| Compound | Symmetry | System | Functional | Remark | Hole effective mass (harmonic mean over directions) [m₀] |
|---|---|---|---|---|---|
| cubic SrTiO3 | Pm-3m | +0.75% biaxial strain in the (001) plane | DFT-PBEsol | doubtful | 1.124 |